Calculated properties

crystal; symmetry; case; functional; result
(1 0 0)-oriented CeCo2Ge2 surface; I4/mmm, tetragonal; 4.0 Å thick film; GGA-PBEsol; "average nearest-neighbour interatomic distance 2.216 Å; distance between the top and bottom atomic planes of the slab 2.941 Å; minimum interatomic distance 2.186 Å"
(0 0 1)-oriented Mg5ZnGa6 surface; Immm, orthorhombic; 19.0 Å thick film; r²SCAN; "average nearest-neighbour interatomic distance 2.873 Å; distance between the top and bottom atomic planes of the slab 17.24 Å; minimum interatomic distance 2.781 Å"
Mg3Y3AgZn2; P-62m; (10-10) surface, 19.4 Å film; r²SCAN; "average nearest-neighbour interatomic distance 2.893 Å; distance between the top and bottom atomic planes of the slab 18.15 Å; minimum interatomic distance 2.780 Å"
(1 1 0)-oriented Ba2SrZn surface; P4mm, tetragonal; 8.5 Å thick film; r²SCAN; "average nearest-neighbour interatomic distance 3.576 Å; distance between the top and bottom atomic planes of the slab 6.340 Å; minimum interatomic distance 3.208 Å"
TaZn8; I4/mmm; (100) surface, 16.3 Å film; r²SCAN; "average nearest-neighbour interatomic distance 2.586 Å; distance between the top and bottom atomic planes of the slab 15.04 Å; minimum interatomic distance 2.537 Å"
(0 0 1)-oriented ScHfZr2 surface; Pnma, orthorhombic; 6.4 Å thick film; r²SCAN; "average nearest-neighbour interatomic distance 3.064 Å; distance between the top and bottom atomic planes of the slab 4.694 Å; minimum interatomic distance 3.047 Å"
(0 1 0)-oriented Sr2AlGeP surface; P2_1/m, monoclinic; 4.2 Å thick film; HSE; "average nearest-neighbour interatomic distance 2.602 Å; distance between the top and bottom atomic planes of the slab 3.249 Å; minimum interatomic distance 2.284 Å"
(1 0 0)-oriented Sc4Ge2O surface; I4/mmm, tetragonal; 8.3 Å thick film; r²SCAN; "average nearest-neighbour interatomic distance 2.418 Å; distance between the top and bottom atomic planes of the slab 6.654 Å; minimum interatomic distance 2.076 Å"
SrMg4; I4/m; (110) surface, 20.3 Å film; r²SCAN; "average nearest-neighbour interatomic distance 3.063 Å; distance between the top and bottom atomic planes of the slab 18.80 Å; minimum interatomic distance 2.895 Å"
(1 1 0)-oriented RuPt8 surface; I4/mmm, tetragonal; 17.6 Å thick film; r²SCAN; "average nearest-neighbour interatomic distance 2.716 Å; distance between the top and bottom atomic planes of the slab 15.59 Å; minimum interatomic distance 2.666 Å"
HfV2SnS8; Pm, monoclinic; two-dimensional structure, 2 monolayers; r²SCAN+D3(BJ); "average nearest-neighbour interatomic distance 2.412 Å; vertical distance between the top and bottom atoms 8.877 Å; average spacing between neighboring layers 5.775 Å"
wurtsalt ZnZrN2; P3m1; (11-20) surface, 4.9 Å film; HSE; "average nearest-neighbour interatomic distance 1.941 Å; distance between the top and bottom atomic planes of the slab 3.665 Å; minimum interatomic distance 1.843 Å"
(0001)-oriented CoNi3Cu2 surface; P-3m1, trigonal; 12.2 Å thick film; GGA-PBEsol; "average nearest-neighbour interatomic distance 2.446 Å; distance between the top and bottom atomic planes of the slab 10.18 Å; minimum interatomic distance 2.406 Å"
(1 0 0)-oriented CaPt2GeSi surface; P4/nmm, tetragonal; 10.6 Å thick film; r²SCAN; "average nearest-neighbour interatomic distance 2.541 Å; distance between the top and bottom atomic planes of the slab 8.960 Å; minimum interatomic distance 2.350 Å"
MgZr; -; (001) film, about 10 Å thick ({100} on the underlying cubic axes), with Ag for the outermost Mg; GGA-PBEsol; "average nearest-neighbour interatomic distance 2.979 Å; vertical distance between the top and bottom atoms 6.321 Å; substituent–host NN distance in the slab 2.979 Å"
PtAg; -; (10-11)-cut slab, film thickness ca. 9 Å, Miller–Bravais indices {20-21} in the hexagonal parent, Au substitution at the outermost Ag positions; GGA-PBEsol; "average nearest-neighbour interatomic distance 2.697 Å; vertical distance between the top and bottom atoms 9.050 Å; substituent–host NN distance in the slab 2.712 Å"
(1 1 0)-oriented CsCl-type LaTl surface; Pm-3m, cubic; 11.1 Å thick film; r²SCAN; "average nearest-neighbour interatomic distance 3.420 Å; distance between the top and bottom atomic planes of the slab 8.686 Å; minimum interatomic distance 3.384 Å"
(11-20)-oriented ordered Hg0.2Zn0.8Se0.4Te0.6 surface; R3m, rhombohedral; 8.5 Å thick film; HSE; "average nearest-neighbour interatomic distance 2.545 Å; distance between the top and bottom atomic planes of the slab 7.704 Å; minimum interatomic distance 2.405 Å"
(1 1 0)-oriented RuOsTe4 surface; P2/m, monoclinic; 6.4 Å thick film; r²SCAN; "average nearest-neighbour interatomic distance 2.559 Å; distance between the top and bottom atomic planes of the slab 4.460 Å; minimum interatomic distance 2.527 Å"
(11-20)-oriented CoPtNiAl surface; R3m, rhombohedral; 8.1 Å thick film; GGA-PBEsol; "average nearest-neighbour interatomic distance 2.387 Å; distance between the top and bottom atomic planes of the slab 7.174 Å; minimum interatomic distance 2.299 Å"
TiIrZnGa; F-43m; (110) surface, 10.8 Å film; r²SCAN; "average nearest-neighbour interatomic distance 2.560 Å; distance between the top and bottom atomic planes of the slab 9.636 Å; minimum interatomic distance 2.458 Å"
(1 0 0)-oriented W4Mn surface; I4/m, tetragonal; 3.4 Å thick film; r²SCAN; "average nearest-neighbour interatomic distance 2.470 Å; distance between the top and bottom atomic planes of the slab 2.131 Å; minimum interatomic distance 2.421 Å"
Al2BPAs2; P3m1; (11-20) surface, 3.7 Å film; GGA-PBEsol; "average nearest-neighbour interatomic distance 2.165 Å; distance between the top and bottom atomic planes of the slab 2.598 Å; minimum interatomic distance 1.880 Å"
Hf3S4Se2; P31m, trigonal; two-dimensional structure, 4 monolayers; HSE06+D3; "average nearest-neighbour interatomic distance 2.559 Å; vertical distance between the top and bottom atoms 21.26 Å; average spacing between neighboring layers 6.082 Å"
(1 0 0)-oriented NbPd2 surface; I4/mmm, tetragonal; 6.7 Å thick film; r²SCAN; "average nearest-neighbour interatomic distance 2.631 Å; distance between the top and bottom atomic planes of the slab 4.979 Å; minimum interatomic distance 2.602 Å"
(11-20)-oriented ordered Ga0.75Al0.25P0.25Sb0.75 surface; P3m1, trigonal; 6.3 Å thick film; HSE; "average nearest-neighbour interatomic distance 2.525 Å; distance between the top and bottom atomic planes of the slab 4.851 Å; minimum interatomic distance 2.305 Å"
MgNiSi; P4/nmm; (100) surface, 9.6 Å film; r²SCAN; "average nearest-neighbour interatomic distance 2.389 Å; distance between the top and bottom atomic planes of the slab 7.972 Å; minimum interatomic distance 2.220 Å"
YGa3; R-3m; (10-11) surface, 10.4 Å film; r²SCAN; "average nearest-neighbour interatomic distance 2.778 Å; distance between the top and bottom atomic planes of the slab 9.133 Å; minimum interatomic distance 2.596 Å"
(1 0 0)-oriented ScRhCuSi2 surface; I-4m2, tetragonal; 3.8 Å thick film; r²SCAN; "average nearest-neighbour interatomic distance 2.321 Å; distance between the top and bottom atomic planes of the slab 3.082 Å; minimum interatomic distance 2.255 Å"
(1 1 0)-oriented RuPdGa2 surface; Fm-3m, cubic; 8.5 Å thick film; r²SCAN; "average nearest-neighbour interatomic distance 2.559 Å; distance between the top and bottom atomic planes of the slab 6.679 Å; minimum interatomic distance 2.505 Å"
MnSi2; -; (001)-cut slab, ~15 Å thick, outermost Si replaced by Au; GGA-PBEsol; "average nearest-neighbour interatomic distance 2.445 Å; vertical distance between the top and bottom atoms 14.18 Å; substituent–host NN distance in the slab 2.688 Å"
(1 0 0)-oriented Fe7Ga3 surface; C2/m, monoclinic; 12.7 Å thick film; r²SCAN; "average nearest-neighbour interatomic distance 2.529 Å; distance between the top and bottom atomic planes of the slab 11.57 Å; minimum interatomic distance 2.486 Å"